First-principles data

r2SCANh predicts that ScAl3O6 (space group R3) has a theoretical widest gap near the Fermi level of 6.821 eV and a theoretical gap between filled and empty levels of 6.821 eV.
MS2 predicts that MnAl2O4 spinel (space group Fd-3m) has a theoretical widest gap near the Fermi level of 2.753 eV and a theoretical gap between filled and empty levels of 2.753 eV.
HSE06@PBE predicts that C substituting for N in HfNCl (space group R-3m) (under +1.6% of biaxial strain in the (0001) plane (on the ordered crystal's own axes), 1 in 8) has a theoretical widest gap near the Fermi level of 1.716 eV, a theoretical gap between filled and empty levels of 1.213 eV, a net spin moment of the cell of 1 μB and a largest spin moment on one atom of 0.170 μB. Measurements on undoped HfNCl (β, R-3m) find a band gap of 3.5 eV (indirect, approximate).
GGA-PBEsol gives B substituting for Si (site 2 of 2) in coesite (SiO2) (1 in 8) a theoretical widest gap near the Fermi level of 5.414 eV and a theoretical gap between filled and empty levels of 0.000 eV. Measurements on undoped SiO2 (amorphous, fused silica) find a band gap of 8.9 eV.
WC predicts that ZnS (space group Cm) has a theoretical widest gap near the Fermi level of 2.417 eV and a theoretical gap between filled and empty levels of 2.417 eV. Experiment gives ZnS (sphalerite, F-43m) a band gap of 3.7 eV (0 K).
GGA-PBE predicts that Al5B2P7 (space group Cm) has a theoretical widest gap near the Fermi level of 1.014 eV and a theoretical gap between filled and empty levels of 1.014 eV.
DFT-LDA predicts that Ge substituting for Al in Ga3AlN4 (space group Pmc2_1) (1 in 4) has a theoretical widest gap near the Fermi level of 1.806 eV and a theoretical gap between filled and empty levels of 0.000 eV. Measurements on Al0.25Ga0.75N (alloy, amorphous) find an optical gap of 4.1 eV (film, from transmission cutoff near 300 nm, UV-visible transmission).
HSE06@PBE predicts that a neutral Zn-on-Te antisite (next to 4 Zn) in MgZn4Se3Te2 (space group Cm) (30-atom cell) has a theoretical widest gap near the Fermi level of 1.136 eV and a theoretical gap between filled and empty levels of 1.136 eV.
r2SCAN+D3(BJ) predicts that neutral Li at an interstitial site in Mg3Sb2 (space group P-3m1) (45-atom cell) has a theoretical widest gap near the Fermi level of 0.505 eV and a theoretical gap between filled and empty levels of 0.000 eV. Experiment gives undoped Mg3Sb2 (α, P-3m1) a band gap of 0.82 eV (298 K).
PBE+D3(BJ) predicts that As substituting for Se (site 5 of 6) in W3MoS2Se6 (space group Pm) (1 in 12) (remark: doubtful: the moment doesn't fit the electron count, so bands are partly filled on this k-mesh) has a theoretical widest gap near the Fermi level of 0.578 eV and a theoretical gap between filled and empty levels of 0.000 eV.
HSE06@PBE gives Te substituting for Br (next to 3 Pb) in Pb2SnBr2I4 (space group P3m1) (1 in 8) a theoretical widest gap near the Fermi level of 1.962 eV, a theoretical gap between filled and empty levels of 0.147 eV, a net spin moment of the cell of 0.975 μB and a largest spin moment on one atom of 0.202 μB.
PBE0@PBE predicts that PtPdSe2S2 (space group P-1) (remark: doubtful: the k-points may have missed a band edge, or a crossing of bands) has a theoretical widest gap near the Fermi level of 1.636 eV and a theoretical gap between filled and empty levels of 1.636 eV.